According to MS1, LiInTe2 in P-3m1, No. 164 (under uniaxial strain of -0.75% in the [11-20] direction) has a volume of 26.9 Å³/atom.

According to hybrid DFT (HSE06), YSc2InN4 in I-4m2, No. 119 has a calculated band gap of 1.81 eV.